aqueous cleavage of the Sb-O bond of Sb(OH)2-OSb(OH)2 (a cluster model of the native oxide of a III-V compound of Sb) by HF2⁻, associative pathway, 3 additional explicit waters, etchant concentration 1 mol/L by LC-ωPBE-D3(BJ)/SMD//B3LYP-D4 (remark: this method missed its lab check; no saddle was found, so a constrained structure stands in for it) => Gibbs free energy of TS3 (Sb-O bond cleavage) relative to the separated reactants at 25 °C 21.8 kJ/mol
HF-induced splitting of Zr(OH)₂F-OZr(OH)₃ (ZrO₂ model cluster) at its Zr–O bond with H₃O⁺ as co-reactant under aqueous conditions, reactants plus 3 explicit H2O, preformed etchant complex conc. 1 M, incoming group attaches to the metal first by ωB97M-V/SMD//B3LYP-D4 (remark: this method missed its lab check; in ωB97M-V/SMD it lies below a neighboring minimum, so is no barrier from that side; includes the metal's uptake of water; the metal may hold too few waters; forms with a further bridge, which can be much lower, were left out) => relative free energy of TS3 (2 H transfers, 25 °C, isolated reactants = 0) -130.4 kJ/mol
WO₂(OH)-OWO₂OH + 2 HF reaction (aqueous, W-O cleavage, WO₃ cluster model), reactants plus 3 explicit H2O, preformed etchant complex conc. 1 M, incoming group attaches to the metal first by r2SCAN-D4/SMD//B3LYP-D4 (remark: this method missed its lab check; no saddle was found, so a constrained structure stands in for it; includes the metal's uptake of water; the metal may hold too few waters; forms with a further bridge, which can be much lower, were left out) => Gibbs free energy of TS3 (W-O bond cleavage) relative to the separated reactants at 25 °C -3.6 kJ/mol
wet-etch step in which aqueous HF and H₃O⁺ together break the Si-O bond of SiH₃-OSiH₃ (a cluster representing HSQ), 1 M pre-complexed etchant, +3 explicit H2O, associative route by PBE0-D3(BJ)/SMD//B3LYP-D4 (remark: this method missed its lab check; no saddle was found, so a constrained structure stands in for it) => Gibbs free energy of TS3 (Si-O bond cleavage) relative to the separated reactants at 25 °C 34.0 kJ/mol
Si-Si scission by HF(aq) (Si model cluster: Si(SiH₃)₂(OH)-SiH₃), associative pathway, 6 additional explicit waters, etchant concentration 1 mol/L by r2SCAN-D4/SMD//B3LYP-D4 (remark: this method missed its lab check; in ωB97M-V/SMD it lies below a neighboring minimum, so is no barrier from that side) => free energy of the third activated complex (H transfer) relative to the sum of the individual reactant free energies at 25 °C 73.3 kJ/mol
aqueous-phase reaction of HF₂⁻ with Si(SiH₃)₂(OH)-SiH₃ (Si cluster model) that breaks the Si-Si bond, associative pathway, 2 additional explicit waters, etchant concentration 1 mol/L by LC-ωPBE-D3(BJ)/SMD//B3LYP-D4 (remark: this method missed its lab check; in ωB97M-V/SMD it lies below a neighboring minimum, so is no barrier from that side) => free energy of the third activated complex (H transfer) relative to the sum of the individual reactant free energies at 25 °C 80.4 kJ/mol
the aqueous cleavage of the Si-O bond of SiF3-OH by H3PO4, 3 further explicit waters, etchant at 1 mol/L, associative path by PBE0-D3(BJ)/SMD//B3LYP-D4 (remark: this method missed its lab check; in ωB97M-V/SMD it lies below a neighboring minimum, so is no barrier from that side) => free energy of the third activated complex (H transfer) relative to the sum of the individual reactant free energies at 25 °C 18.0 kJ/mol
HF-induced splitting of Si(OSiH₃)₂F-OSiH₃ (SiO₂ model cluster) at its Si–O bond with H₃O⁺ as co-reactant under aqueous conditions, 1 M pre-complexed etchant, +3 explicit H2O, associative route by ωB97M-V/SMD//B3LYP-D4 (remark: this method missed its lab check; in ωB97M-V/SMD it lies below a neighboring minimum, so is no barrier from that side) => Gibbs free energy of TS3 (Si-O bond cleavage) relative to the separated reactants at 25 °C 46.1 kJ/mol
scission of the Si-N bond of Si(NH₂)(OH)₂-N(SiH₃)₂ (a Si3N4 model cluster) by OH⁻ in aqueous solution, associative pathway, 3 additional explicit waters, etchant concentration 1 mol/L by r2SCAN-D4/SMD//B3LYP-D4 (remark: this method missed its lab check; in ωB97M-V/SMD it lies below a neighboring minimum, so is no barrier from that side) => free energy of the third activated complex (H transfer) relative to the sum of the individual reactant free energies at 25 °C 7.8 kJ/mol
aqueous Si etch reaction in which water assisted by NH2(CH2)2NH2 splits the Si-Si bond of the model cluster SiH₂(SiH₃)-SiH₃, associative pathway, 3 additional explicit waters, etchant concentration 1 mol/L by ωB97M-V/C-PCM//B3LYP-D4 (remark: this method missed its lab check; in ωB97M-V/SMD it lies below a neighboring minimum, so is no barrier from that side) => free energy of the third activated complex (H transfer) relative to the sum of the individual reactant free energies at 25 °C 63.4 kJ/mol
the aqueous cleavage of the Si-Ge bond of SiH3-GeH3 (a cluster model of SiGe) by F⁻, 3 further explicit waters, etchant at 1 mol/L, associative path by ωB97M-V/C-PCM//B3LYP-D4 (remark: this method missed its lab check; no saddle was found, so a constrained structure stands in for it) => Gibbs energy of the third activated complex (Si-O bond forming) minus the summed Gibbs energies of the individual reactants at 25 °C 53.9 kJ/mol